DFT results

Li6CS (P-6m2) by DFT-PBEsol -> density of states within about 0.2 eV of the Fermi energy 0.105 states/eV per atom
ScGe2SbTe5 (P3m1) by rev-vdW-DF2 -> hole effective mass (harmonic mean over directions) 0.112 m₀
YTaO4 (P-4m2) by DFT (r2SCAN) (remark: doubtful) -> hole effective mass (harmonic mean over directions) 1.351 m₀
CsTlClF2 (Imm2) by r2SCAN+D3(BJ) -> volume 25.5 Å^3/atom
ordered HfS0.4Se1.6 (P-3m1), ordered P-3m1 structure with 10% unlike-atom pairs by PBE+D3(BJ) -> volume 23.7 Å^3/atom
TbFe3Si2 (P6/mmm) by DFT-PBE -> E_f -0.54 eV/atom
Ni2OS (R-3m) by SCAN -> net spin moment 0.00 μ_B/atom
cadmium(II) sulfide (CdS), 2D sheet by vdW-DF2 -> EA 4.87 eV